elemental phosphorus (Cmce), substitutional As, 1 of 24 replaced; r2SCAN+rVV10; near-Fermi-level density of states (DOS, window half-width ≈ 0.4 eV) 0.053 states/eV per atom